Computed values

## AsRhTe (space group P2₁3)
r2SCAN results
electronic contribution to the dielectric constant from r2SCAN: 21.76

## GaO₆Sr₂Ta (space group I4/m)
r2SCAN results
electronic contribution to the dielectric constant from r2SCAN: 4.17

## AgC₄N₃ (space group Ima2)
r2SCAN results
electronic contribution to the dielectric constant from r2SCAN: 3.15

## BeN₂W (space group P6₃mc)
r2SCAN results
electronic contribution to the dielectric constant from r2SCAN: 10.28

## BaO₆SrTi₂ (space group Pmm2)
r2SCAN results
electronic contribution to the dielectric constant from r2SCAN: 5.52
experiment: Ba0.5Sr0.5TiO3 (alloy, Pm-3m): electronic permittivity = 5.43 (298 K, square of refractive index, film deposited at 25% OMR, refractive index squared)

## Li₂N₂Zr (space group P-3m1)
r2SCAN results
electronic contribution to the dielectric constant from r2SCAN: 6.81

## GaSSi (space group R-3m)
r2SCAN results
electronic contribution to the dielectric constant from r2SCAN: 7.36

## GeNa₂S₄Zn (space group I-4)
r2SCAN results
electronic contribution to the dielectric constant from r2SCAN: 4.32

## BrIN₂Si₂ (space group Pc)
r2SCAN results
electronic contribution to the dielectric constant from r2SCAN: 3.81

## C₃GaN₆Sc (space group P-6c2)
r2SCAN results
electronic contribution to the dielectric constant from r2SCAN: 4.10

## Cs2LiPS4 (space group C2)
r2SCAN results
electronic contribution to the dielectric constant from r2SCAN: 3.23

## BaTeO3 (space group R3m)
r2SCAN results
electronic contribution to the dielectric constant from r2SCAN: 4.47

## La2ThO4Te (space group P4/mmm)
r2SCAN results
electronic contribution to the dielectric constant from r2SCAN: 5.72

## LiSbSr (space group Pnma)
r2SCAN results
electronic contribution to the dielectric constant from r2SCAN: 8.54

## Cd₂LaSe₄Tl (space group P-3m1)
r2SCAN results
electronic contribution to the dielectric constant from r2SCAN: 7.19

## Cs₂F₆Zr (space group P-3m1)
r2SCAN results
electronic contribution to the dielectric constant from r2SCAN: 2.25